Computed values

Crystal; Symmetry; System; Method; Remark; Result
niobium disilicide; P6222; In diffusing by the vacancy mechanism, Si sublattice, paired with V_Si, rich limits at the elemental references or the onset of spontaneous vacancy formation, other compounds not considered; RPBE on r²SCAN geometries; "the same calculation in r2SCAN missed its lab check; diffusion in real samples may be far faster"; "diffusion activation energy at the equilibrium vacancy concentration under Nb-rich conditions 2.13 eV; diffusion activation energy at the equilibrium vacancy concentration under Si-rich conditions 2.92 eV"
WO(CH3O)2F2 + CH3OH → WO(CH3O)3F + HF (gas-phase protonolysis); -; -; transition-state theory with Eckart tunneling on PBE0-D3(BJ)//ωB97X-D3(BJ); "the same calculation in ωB97M-V missed its lab check on rates; overstated, as the saddle lies below the reactants"; "log10 k at 100 °C (high-pressure limit, k in cm³ molecule⁻¹ s⁻¹) -14.4; log10 k at 200 °C (high-pressure limit, k in cm³ molecule⁻¹ s⁻¹) -14.5; log10 k at 300 °C (high-pressure limit, k in cm³ molecule⁻¹ s⁻¹) -14.6; log10 k at 400 °C (high-pressure limit, k in cm³ molecule⁻¹ s⁻¹) -14.6"